Computed values

Within PBE0-D3(BJ)//ωB97X-D3(BJ), the gas-phase ion-pair formation e⁻ + MoCpMe(CO)3 → MoCp(CO)3⁺ + CH3⁻ + e⁻ (remark: not checked against measurements) is found to have a thermochemical threshold energy at 0 K of 9.29 eV.
gaseous SiF3(NHMe) (name: trifluoro(methylamino)silane) was studied in ωB97M-V//ωB97X-D3(BJ), where its N 2p share of the orbital emptied by vertical ionization equals 75 %, its H 1s share of the orbital emptied by vertical ionization equals 11 %, its C 2p share of the orbital emptied by vertical ionization equals 5 % and its root-mean-square radius of the orbital emptied by vertical ionization equals 1.4 Å.
Within rev-vdW-DF2, C substituting for one Ir atom 4.6 Å beneath the stepped Ir(211) surface (structural relaxation displaces carbon from the site) (remark: this method missed its lab check on pure metals) is found to have a substitution energy (C taken from gaseous CH4 minus 2 H2, Ir returned to solid Ir) of 4.30 eV.
Ge:Hf₀.₅Zr₀.₅O₂, tetragonal P42/nmc, 6.25% cation-site substitution with 1.56% O-site vacancies that are not charge-compensated (relaxed lattice parameters and positions (zero stress), one Hf₁₅Zr₁₅Ge₂O₆₃ SQS, no configurational averaging) was studied in DFT (LDA) (remark: not checked against measurements; the tetragonal cell is distorted, and is tetragonal only on average), where its shortest edge of the pseudocubic cell equals 5.015 Å, its middle edge of the pseudocubic cell equals 5.017 Å and its longest edge of the pseudocubic cell equals 5.111 Å.
fluorine incorporated in place of oxygen in an amorphous oxide of In, Ga and Zn in the atomic ratio 2:2:1 (oxygen site, nearest neighbors in the defect-free cell: Ga 1.93 Å, In 2.09 Å, Zn 2.15 Å, In 2.15 Å) was studied in HISS (remark: a learned potential made the glass; not checked against measurements; one site in one model; includes a lasting rearrangement of the glass), where its transition level below conduction band (+1/-1) equals -0.28 eV.
An N atom (in C9H23HfN2O; bonded to 2 C and Hf; one of 2 alike) of the adsorbed product of the step O-Hf(NEtMe)3* + iPrOH → O-Hf(NEtMe)2(OiPr)* + HNEtMe (earlier: Hf(NEtMe)4 binds at O-H and loses NEtMe as HNEtMe) on (101) face of alpha-cristobalite SiO₂ carrying 4.9 hydroxyls per square nanometre as single silanols (adsorbate coverage of 0.61 per nm²) was studied in r2SCAN ΔSCF on r2SCAN+rVV10 geometries (remark: not checked against measurements; the product may have lower forms), where its core-level N 1s binding-energy shift (relative to N bonded to 2 C and Hf in gaseous Hf(NEtMe)4) equals -0.12 eV, its initial-state part of the N 1s shift (relative to N bonded to 2 C and Hf in gaseous Hf(NEtMe)4) equals 0.34 eV and its final-state (screening) part of the N 1s shift (relative to N bonded to 2 C and Hf in gaseous Hf(NEtMe)4) equals -0.46 eV.
Within hybrid DFT (HSE06), chlorine interstitial migration in diamond-cubic germanium (path: the lowest for long-range travel, charge +1) (remark: a rival form or path lies close; the same calculation in r2SCAN missed its lab check) is found to have a migration volume (positive if pressure raises the barrier) of 3.3 Å³, a slope of the migration barrier with tensile biaxial strain in the (001) plane (minimum over orientations) of -41 meV/%, a slope of the migration barrier with tensile biaxial strain in the (001) plane (maximum over orientations) of 24 meV/%, a slope of the migration barrier with tensile strain under uniaxial stress along [110] (minimum over orientations) of -61 meV/% and a slope of the migration barrier with tensile strain under uniaxial stress along [110] (maximum over orientations) of 37 meV/%.
Within LC-ωPBE-D3(BJ)/SMD//B3LYP-D4, the aqueous oxidation of the Ge-Si bond of GeH(GeH3)2-SiH3 (a cluster model of SiGe) by H2O2 (3 further explicit waters, etchant at 1 mol/L, multistep oxidation) (remark: this method missed its lab check) is found to have a Gibbs energy of the reactant complex relative to the separated reactants (25 °C) of 26.9 kJ/mol, a Gibbs energy of the first transition state relative to the separated reactants (Si-O forms and 2 H transfers, 25 °C) of 108.5 kJ/mol, a Gibbs energy of the intermediate relative to the separated reactants (with the bond whole, 25 °C) of 102.5 kJ/mol, a Gibbs energy of the second transition state relative to the separated reactants (Ge-O forms, Ge-Si breaks, O-O breaks and 2 H transfers, 25 °C) of 151.1 kJ/mol and a Gibbs energy of the product complex relative to the separated reactants (25 °C) of -387.0 kJ/mol.
HF-induced splitting of Sc(OH)₂(H₂O)-OSc(OH)₂(H₂O) (Sc₂O₃ model cluster) at its Sc–O bond with H₃O⁺ as co-reactant under aqueous conditions (3 additional explicit water molecules, 1 M preassociated etchant, incoming ligand binds to the metal first) was studied in B3LYP-D4/C-PCM (remark: this method missed its lab check; the metal has fewer neighbors than in many solids, so may react far more easily than its film; the metal may hold too few waters; ωB97M-V's barriers on metals are below measured ones; forms with a further bridge, which can be much lower, were left out), where its Gibbs energy rise at 25 °C (between the two points that set ωB97M-V's barrier) equals 49.5 kJ/mol.
Al(dmap)(CH3) adsorbed on Al/Ni-terminated NiAl(110) (dmap: 1-dimethylamino-2-propoxide) was studied in optB88-vdW//rev-vdW-DF2 (remark: the same calculation in rev-vdW-DF2 missed its lab check), where its formation energy (against Al(s), CH4(g), H2O(g), NH3(g) and H2(g)) equals 1.55 eV.
a bilayer of WSSe (S-W-Se from the bottom) on MoSSe (Se-Mo-S from the bottom) in AbA CaC stacking (stacking order: bottom → top, anions: uppercase, in-plane lattices: strained to match) was studied in r2SCAN+rVV10 (remark: not checked against measurements), where its theoretical band gap equals 1.01 eV.
Within transition-state theory on optB88-vdW//r2SCAN+rVV10, WCl5 adsorbed on a full inhibitor layer of acetylacetone (enol) (bound by Hacac + OH* → C5H7O2* + H2O; 3.6 per nm²), less one molecule per cell, on a-Al₂O₃ slab with 7.2 surface OH per nm² (cell footprint 1.11 nm², gas pressure set to 10 Pa) (remark: not checked against measurements; one patch of a glass that a learned potential made; the slab has a lower form; with estimated vibrations) is found to have a log10 of the equilibrium fractional coverage by the intact molecule, ignoring reactions (400 °C) of -5.8.
Within transition-state theory on rev-vdW-DF2//r2SCAN+rVV10 (no better than guessing on published processes), the initial uptake of tetrakis(dimethylamido)hafnium after the inhibitor aniline (100 Pa; a layer with a one-molecule gap in each cell wherever it stays) on bare W(110) versus amorphous Ta2O5 with 4.7 OH per nm² (precursor at 10 Pa) (remark: this method missed its lab check on sticking probabilities; first steps on ideal surfaces, not a film's selectivity; one patch of a glass that a learned potential made; the slab has a lower form; this approach missed its lab check on selectivity; uptake on Ta2O5 is rough; uptake on W(110) may be too high) is found to have a log10 of the uptake rate on W(110) over that on Ta2O5 (150 °C) of 7.7, a log10 of the uptake rate on W(110) over that on Ta2O5 (250 °C) of 8.3 and a log10 of the uptake rate on W(110) over that on Ta2O5 (350 °C) of 8.7.
the gas-phase reaction BH2I → BHI + H was studied in PBE0-D3(BJ), where its B-H distance to the leaving ligand in the reactant equals 1.187 Å, its total Wiberg-Mayer bond order to the leaving ligand equals 0.98, its relaxed force constant of the bond that breaks equals 392 N/m, its Bader charge on the leaving ligand in the reactant equals -0.62 e and its electronic dissociation energy to unrelaxed fragments equals 441 kJ/mol.
the reaction of IrF* with H* to form Ir* and HF* on Si-terminated IrSi(011) (cell with b < a < c) was studied in rev-vdW-DF2 (remark: this method missed its lab check; the saddle is only one stage's, and another may be higher; DFT didn't follow the whole path), where its activation barrier from the separately adsorbed reactants equals 0.70 eV.
TiO₂:Mg,W (rutile, 1 Mg_Ti + 1 W_Ti in 8 f.u.) (stress-free P1 structure, lowest-energy arrangement identified) was studied in r2SCAN+rVV10 (remark: not checked against measurements), where its theoretical band gap equals 2.33 eV.
CH₃N(CH₂)CHC(CH₂)O adsorbed on the Cu(111) surface was studied in rev-vdW-DF2 (remark: this method missed its lab check), where its formation energy (against CH4(g), H2O(g), NH3(g) and H2(g)) equals 6.23 eV.
A ruthenium interstitial (Ruᵢ) in monoclinic hafnium dioxide (total spin moment of 2 μB in the +2 charge state and 1 μB in the +1 charge state) was studied in hybrid DFT (HSE06) (remark: the spin is unsure; the host also self-traps holes; such energies were too low in their lab check), where its vertical emission energy if radiative (hole capture at charge +1) equals 1.84 eV and its vertical photoionization energy (hole release from charge +2) equals 3.57 eV.
Within r2SCAN-D4//ωB97X-D3(BJ), the product complex for the gas-phase ligand-exchange reaction BBr₃ + AlH(CH₃)₂ → BHBr₂ + Al(CH₃)₂Br (multiplicity = 1) (remark: not checked against measurements) is found to have an enthalpy at 298 K relative to the separated reactants of -160.8 kJ/mol.
the Sb + Ir system (two neutral atoms in free space) (vs. E_cm, classical scattering on the repulsive part of V(r), lowest state found) was studied in scalar-relativistic CCSD(T) (remark: not checked against measurements), where its momentum-transfer cross section (at 100 eV) equals 5.69 Å² and its momentum-transfer cross section (at 300 eV) equals 3.77 Å².
Within r2SCAN on HSE06 geometries, a carbon–vacancy defect pair (CN–VAl) in wurtzite aluminum nitride (charge -1, spin 1/2, about Cs symmetry, nucleus: Al with 3 N at 1.87 to 1.92 Å and 1 C at 1.94 Å, 3.12 Å from the atom with the most spin) (remark: this charge is never the stable one; the isotropic part lacks core polarization) is found to have an isotropic ²⁷Al hyperfine coupling a of 4.30 MHz and an axial ²⁷Al hyperfine coupling b (A∥ = a + 2b) of -0.47 MHz.
Within DD-RSH-CAM, substitutional strontium on the tungsten site (SrW) in 2H-tungsten diselenide (remark: not converged with the cell's size) is found to have a transition level above valence band (0/-1) of 0.26 eV, a transition level below conduction band (0/-1) of 1.25 eV, a transition level above valence band (-1/-2) of 1.06 eV and a transition level below conduction band (-1/-2) of 0.45 eV.
Within harmonic transition-state theory on optB88-vdW//rev-vdW-DF2, the reaction RhCp(CO)2* + O* → Rh(cyclo[CCHCHCHCH])(CO)2* + OH* on Rh(211) (remark: the same calculation in rev-vdW-DF2 missed its lab check on barriers; the barrier may be far too high, as the path may not begin at the reactant's lowest pose) is found to have a log10 of the backward rate constant in s⁻¹ (300 °C, per site at unit coverages) of 0.2.
polar orthorhombic Hf₀.₅Zr₀.₅O₂ (space group 29) with cation-site Y at 6.25% and compensating O vacancies on 1.56% of the O sublattice ((111) layer under equibiaxial strain of +1%, one Hf₁₅Zr₁₅Y₂O₆₃ special quasi-random cell, domain-wall-free polarization reversal through the tetragonal phase) was studied in HSE06 on r2SCAN+rVV10 geometries, where its theoretical band gap (at the transition state) equals 5.30 eV.